Computed values

| compound | space group | method | shear modulus [GPa] | Young's modulus [GPa] | observed |
|---|---|---|---|---|---|
| AgCu2KNa2P2 | #12 | r²SCAN | 22 | 56 | - |
| AuCsSn15Te15 | #1 | r²SCAN | 13 | 32 | - |
| Li4NiO12Sn4 | #7 | r²SCAN | 63 | 158 | - |
| CaO6SbYZn | #7 | r2SCAN+rVV10 | 67 | 177 | - |
| Rb2PtTeO5 | Cmcm | r²SCAN | 32 | 84 | - |
| CoRu | Pmma | r²SCAN | 132 | 336 | - |
| calcium molybdate (CaMoO4) | #60 | r²SCAN | 34 | 88 | CaMoO4 (I41/a): Young's modulus 103 GPa; CaMoO4 (tetragonal, I41/a): shear modulus 40 GPa (single crystal, 298 K, Hill average of single-crystal constants, adiabatic, ultrasonic pulse) |
| BaLa2Te4 | #122 | r2SCAN+rVV10 | 26 | 66 | - |